Simulation summary

We ran r²SCAN+U on As2CrO8Sr (#12) and found that its bulk modulus B0 is 70 GPa.
When the lithium platinum phosphide Li3Pt2P (#141) is calculated with DFT (r2SCAN), the real part of the dielectric function at 633 nm is 3.0 and the optical dielectric constant (imaginary part, 633 nm) is 21.
We ran DFT (r2SCAN) on Na3AgO2 (Ibam) and found that its avg. Bader charge (Na) is 0.84 e, its avg. Bader charge (Ag) is 0.26 e and its avg. Bader charge (O) is -1.39 e.
We ran DFT (r2SCAN) on CuAuAl (Ama2) and found that its plasma energy ħω_p is 7.40 eV, its root-mean-square Fermi velocity is 10.8 ×10⁵ m/s, its product of resistivity and mean free path is 9.93 ×10⁻¹⁶ Ω m², its smallest intraband plasma frequency is 6.54 eV, its maximum Drude plasma frequency is 8.02 eV and its ρ × λ (best axis) is 8.73 ×10⁻¹⁶ Ω m².